First-principles data

We ran PBEsol ΔSCF on HSE06 geometries on a Si atom (bonded to 4 O at 1.56 to 1.79 Å; 2.8 Å from the defect's centre; 0.4 Å into the amorphous Al2O3 from the interface) at an O vacancy (charge +2; 0.6 Å into the amorphous Al2O3 from the interface) in a stack of amorphous SiO2 with an amorphous Al2O3 overlayer (remark: atoms' shifts narrowly missed their lab check; one small model of the interface; the frozen core made Si's shifts 12% too large in test molecules) and found that its core-level Si 2p binding-energy shift (relative to the same atom without the defect) is 2.07 eV, its initial-state part of the Si 2p shift (relative to the same atom without the defect) is 2.12 eV and its final-state (screening) part of the Si 2p shift (relative to the same atom without the defect) is -0.05 eV.
When the reaction EtSH → SEt* + H* (by S-H scission, opening one of the surface's Si-O bonds; EtSH = ethanethiol) on methylated amorphous SiO2 (a model of SiOCH), with 2.8 Si-CH3 and 1.4 OH per nm² (1.45 nm² cell, gas at 10 Pa) is calculated with transition-state theory on rev-vdW-DF2//r2SCAN+rVV10 (remark: this method missed its lab check on sticking probabilities; one patch of a glass that a learned potential made; the product can fall back, so it assumes a further step that takes 1 s; the slab may have a lower form), the log10 of the net rate per site in s⁻¹, ignoring competing reactions (150 °C) is -13.4, the log10 of the net rate per site in s⁻¹, ignoring competing reactions (250 °C) is -13.5, the log10 of the net rate per site in s⁻¹, ignoring competing reactions (350 °C) is -13.5 and the log10 of the net rate per site in s⁻¹, ignoring competing reactions (450 °C) is -13.4.
When the (30-31)[1-210] symmetric tilt grain boundary in hcp Re is calculated with r²SCAN (remark: this method missed its lab check; may depend on the cell's size), the grain boundary energy is 1.528 J/m² and the excess volume per area is 0.17 Å.
We ran r2SCAN+rVV10 on bis(ethylcyclopentadienyl)ruthenium adsorbed on a full inhibitor layer of 1,3-dimethylimidazol-2-ylidene (bound by IMe → C5H7N2* + ½ H2; 3.4 per nm²) on clean TiN(100) surface (1.78 nm² periodic slab model) (remark: its electronic state is in doubt) and found that its shortest distance from the molecule's H to an inhibitor's H is 2.14 Å, its height of the precursor's Ru above the undisturbed layer's top heavy atom is 2.0 Å and its net Bader charge of the adsorbed molecule is 0.00 e.
We ran r2SCAN+rVV10 on a capacitor stack at 0 V (film: wurtzite AlN (0001), both electrodes: N-terminated WN (0001)) (monodomain film of 8 cation layers, abrupt interfaces, WN in the NiAs structure strained to match it, layer 1 at the tail of the polarization vector) (remark: not checked against measurements; an electrode reconstructed) and found that its out-of-plane polar cation-anion offset in cation plane 1 is 0.44 Å, its out-of-plane polar cation-anion offset in cation plane 2 is 0.56 Å, its out-of-plane polar cation-anion offset in cation plane 3 is 0.59 Å, its out-of-plane polar cation-anion offset in cation plane 4 is 0.59 Å, its out-of-plane polar cation-anion offset in cation plane 5 is 0.59 Å and its out-of-plane polar cation-anion offset in cation plane 6 is 0.59 Å.
When an extra Rb atom in organosilicate glass (SiCOH) with two methyl groups to three Si (charge +1, mean over cells' lowest sites) is calculated with r²SCAN (remark: the glass is a bond-switching model), the Bader charge of Rb is 0.92 e and the net spin moment is 0 μB.
We ran scalar-relativistic r2SCAN on an isolated neutral Ca–Rh atom pair (lowest electronic state found, head-on collision, vs. center-of-mass energy) (remark: not checked against measurements) and found that its distance of closest approach (at 1 eV) is 1.635 Å, its distance of closest approach (at 3 eV) is 1.566 Å, its distance of closest approach (at 10 eV) is 1.431 Å, its distance of closest approach (at 30 eV) is 1.252 Å, its distance of closest approach (at 100 eV) is 1.015 Å and its distance of closest approach (at 300 eV) is 0.803 Å.
When SiH2OC(CH3)(CHC(CH3)(O)) adsorbed on Si-terminated MnP-type RhSi(011) (axes b < a < c) is calculated with r2SCAN+rVV10//rev-vdW-DF2 (remark: the same calculation in rev-vdW-DF2 missed its lab check), the formation energy (against CH4(g), H2O(g), SiH4(g) and H2(g)) is 2.29 eV.
We ran r²SCAN on V_{Al}–Si_{Al} in wurtzite aluminium nitride (most stable configuration on the diffusion path) (remark: a rival form or path lies close; not checked against measurements) and found that its lowest principal value of the elastic dipole (positive if it expands the crystal) (charge -2, Fermi level at the valence band top) is -11.9 eV, its middle principal value of the elastic dipole (positive if it expands the crystal) (charge -2, Fermi level at the valence band top) is 10.6 eV and its highest principal value of the elastic dipole (positive if it expands the crystal) (charge -2, Fermi level at the valence band top) is 10.7 eV.
When an O vacancy with added 2 H near the interface of amorphous Al2O3 on bixbyite In2O3(001) (5.2 Å into the amorphous Al2O3 from interface 1) is calculated with HISS (remark: one site in one model; a nearby site is lower; a lower state of another sort isn't counted; a lower structure may be missing; the passivant doesn't stay bonded at the defect; includes a wider rearrangement of the stack; not checked against measurements), the passivation reaction energy (negative if exothermic) exchanging atoms with H2 molecules (Fermi level at mid-gap of bixbyite In2O3) is -4.20 eV.
We ran HSE06+D3(BJ)//r2SCAN+rVV10 on an adsorbed tantalum cluster of 4 atoms on single-layer MoS2 (best structure from the search, no reaction with the substrate) (remark: the same calculation in r2SCAN+rVV10 missed its lab check; rests on an intact structure that is metastable against reacting with the surface) and found that its binding energy per atom against isolated adatoms (positive if bound) is 2.38 eV and its binding energy per atom against free atoms (positive if bound) is 5.43 eV.
We ran r2SCAN+rVV10 on germanium (100) surface, initially bare with p(2×2) buckled dimers, after adsorption of 0.8 × 10¹⁴ HF molecules/cm² (in-plane supercell area: 1.28 nm2) and found that its mean Bader charge (added H bonded to 1 Ge) is -0.29 e and its mean H-Ge bond length (added H bonded to 1 Ge) is 1.537 Å.